Computed values

HfAu₄Zn (Cmmm) by DFT-PBEsol -> longitudinal speed of sound in a polycrystal 3.453 km/s, transverse speed of sound in a polycrystal 1.306 km/s, elastic Debye temperature 171.3 K
MgBe₃P₂N₆ (P1) by DFT (r2SCAN) -> longitudinal speed of sound in a polycrystal 11.34 km/s, transverse speed of sound in a polycrystal 6.859 km/s, elastic Debye temperature 1106 K
W₆AlGe (Pm3̄) by MACE-MPA-0 (machine-learned potential) -> longitudinal speed of sound in a polycrystal 5.426 km/s, transverse speed of sound in a polycrystal 2.697 km/s, elastic Debye temperature 362.4 K
TiHf₂NbC₂ (Pm) by DFT-PBEsol -> longitudinal speed of sound in a polycrystal 5.048 km/s, transverse speed of sound in a polycrystal 2.591 km/s, elastic Debye temperature 353.1 K
Nb₅VMo₂ (C2) by DFT-PBEsol -> longitudinal speed of sound in a polycrystal 5.463 km/s, transverse speed of sound in a polycrystal 2.304 km/s, elastic Debye temperature 305.4 K
ordered AuGaSe₀.₅S₁.₅ (Cm) by DFT-PBEsol -> longitudinal speed of sound in a polycrystal 2.743 km/s, transverse speed of sound in a polycrystal 1.301 km/s, elastic Debye temperature 151.6 K
ScCu₄Ga (F4̄3m) by DFT-PBEsol -> longitudinal speed of sound in a polycrystal 5.361 km/s, transverse speed of sound in a polycrystal 2.876 km/s, elastic Debye temperature 402.7 K
Ni6SnSb (P-6m2) by optPBE-vdW -> longitudinal speed of sound in a polycrystal 5.007 km/s, transverse speed of sound in a polycrystal 2.489 km/s, elastic Debye temperature 352.1 K
NiCuTe (F4̄3m) by SevenNet-l3i5 (machine-learned potential) -> longitudinal speed of sound in a polycrystal 3.803 km/s, transverse speed of sound in a polycrystal 1.436 km/s, elastic Debye temperature 189.1 K
Cu₃PSe₄ (copper selenophosphate) (P4̄3m) by PET-OMat-S (machine-learned potential) -> longitudinal speed of sound in a polycrystal 4.395 km/s, transverse speed of sound in a polycrystal 2.291 km/s, elastic Debye temperature 276.1 K
PdGaAl (F4̄3m) by SevenNet-0 (machine-learned potential) -> longitudinal speed of sound in a polycrystal 4.470 km/s, transverse speed of sound in a polycrystal 1.507 km/s, elastic Debye temperature 196.2 K
Pt₆Al₂B (Fm3̄m) by PET-MAD-S 1.6 (machine-learned potential) -> longitudinal speed of sound in a polycrystal 4.128 km/s, transverse speed of sound in a polycrystal 1.647 km/s, elastic Debye temperature 228.1 K
ordered Mg₀.₂₅Cd₀.₇₅ZnZr (I4mm) by DFT-PBEsol -> longitudinal speed of sound in a polycrystal 4.333 km/s, transverse speed of sound in a polycrystal 2.316 km/s, elastic Debye temperature 289.5 K
CaLaRh₂ (Fm3̄m) by SevenNet-0 (machine-learned potential) -> longitudinal speed of sound in a polycrystal 3.580 km/s, transverse speed of sound in a polycrystal 1.566 km/s, elastic Debye temperature 188.6 K
FeCoAl₂ (Fm3̄m), 15 GPa by PET-OMAD-S (machine-learned potential) -> longitudinal speed of sound in a polycrystal 8.166 km/s, transverse speed of sound in a polycrystal 4.666 km/s, elastic Debye temperature 704.0 K
TaGeAs (P3₂12) by DFT-PBEsol -> longitudinal speed of sound in a polycrystal 4.880 km/s, transverse speed of sound in a polycrystal 2.707 km/s, elastic Debye temperature 355.5 K